{"compound": "MgCu2GeTe2Se2", "space_group": "No. 42", "method": "revTPSS", "remark": "doubtful: it includes the strain energy of another functional's geometry", "ΔE_mix vs. I-42m MgCu2GeSe4 and I-42m MgCu2GeTe4 [meV/atom]": 14.83}